Simulation summary

At the harmonic transition-state theory on r2SCAN+rVV10//rev-vdW-DF2 level, the reaction NiCl2* → NiCl* + Cl* on Ni-terminated δ-Ni2Si(100) (axes b < a < c) precovered with 7.6 CH3 per nm² (1.05 nm² cell) (remark: the same calculation in rev-vdW-DF2 missed its lab check on clean surfaces' barriers; the surface itself rearranges; the layer rearranges into a higher form than its reference, and a lower one may exist; the saddle has no imaginary mode on a rigid slab; the search may have missed a lower arrangement of the layer) shows a log10 of the backward rate constant in s⁻¹ (300 °C, per site at unit coverages) of 6.7. At the harmonic transition-state theory on optB88-vdW//rev-vdW-DF2 level, TiBr(ad) → Ti(ad) + Br(ad) on the Al-terminated Al₃Ti(110) slab pre-dosed with 5.7 Al(CH₃) per nm² (periodic surface cell of 1.4 square nanometres) (remark: the same calculation in rev-vdW-DF2 missed its lab check on clean surfaces' barriers; the layer rearranges into a lower form than its reference; an adsorbed state may be short-lived; the layer has a lower arrangement that the search missed; the barrier may be too high, as the path starts above the reactants' lowest state; the saddle has no imaginary mode on a rigid slab; counts from the reactant's rearranged layer; the top may be too high, as its layer is in a higher form than the reactant's; the search may have missed a lower arrangement of the layer) shows a log10 of the backward rate constant in s⁻¹ (300 °C, per site at unit coverages) of 4.8. At the harmonic transition-state theory on rev-vdW-DF2 level, SiH₄(a) → SiH₃(a) + H(a) on the Mo(321) surface with a preadsorbed iodine density of 6.3 atoms/nm² (periodic surface cell of 1.11 square nanometres) (remark: this method missed its lab check on clean surfaces' barriers) shows a log10 of the backward rate constant in s⁻¹ (300 °C, per site at unit coverages) of 3.3 and a log10 of the reaction probability per collision from the gas (300 °C, if the layer doesn't block it) of 0.0. According to harmonic transition-state theory on r2SCAN+rVV10//rev-vdW-DF2, the reaction Ru(PhEt)(chd)* + O* → Ru(cyclo[CH2CHCHCHCHCH])(PhEt)* + OH* on Ru(0001) (PhEt: ethylbenzene, chd: 1,3-cyclohexadiene) (remark: the same calculation in rev-vdW-DF2 missed its lab check on barriers; an adsorbate's ring lies on the surface, and has nearly left its metal) has a log10 of the backward rate constant in s⁻¹ (300 °C, per site at unit coverages) of -20.6. At the harmonic transition-state theory on r2SCAN+rVV10//rev-vdW-DF2 level, AlCl₂* dissociation to AlCl* and Cl* on the Al/Co-terminated CoAl(110) surface at a preadsorbed P coverage of 5.5 nm⁻² (periodic surface cell of 0.91 square nanometres) (remark: the same calculation in rev-vdW-DF2 missed its lab check on clean surfaces' barriers; the energy of spin polarization is rev-vdW-DF2's; the saddle has no imaginary mode on a rigid slab; the surface itself rearranges; the slab's lower magnetic state isn't used) shows a log10 of the backward rate constant in s⁻¹ (300 °C, per site at unit coverages) of 10.1. At the harmonic transition-state theory on optB88-vdW//rev-vdW-DF2 level, the reaction W(Cp)* + O* → W(cyclo[CCHCHCHCH])* + OH* on W(110) (remark: the same calculation in rev-vdW-DF2 missed its lab check on barriers; an adsorbate's ring lies on the surface, and has nearly left its metal) shows a log10 of the backward rate constant in s⁻¹ (300 °C, per site at unit coverages) of 9.6. According to harmonic transition-state theory on RPBE//rev-vdW-DF2, the reaction Al(iPr-amd)(CH3)2* → Al(CH3)2* + iPr-amd* on Co(0001) (iPr-amd: N,N'-diisopropylacetamidinate) (remark: the barrier may be far too high, as the path may not begin at the reactant's lowest pose; only an estimate, as no saddle converged) has a log10 of the backward rate constant in s⁻¹ (300 °C, per site at unit coverages) of -7.0 and a log10 of the reaction probability per collision from the gas (300 °C) of -38.6. According to harmonic transition-state theory on rev-vdW-DF2, the surface reaction CH₃CH(ads) + O(ads) → CH₃C(ads) + OH(ads) on Ir(100) (remark: this method missed its lab check on barriers) has a log10 of the backward rate constant in s⁻¹ (300 °C, per site at unit coverages) of 2.7.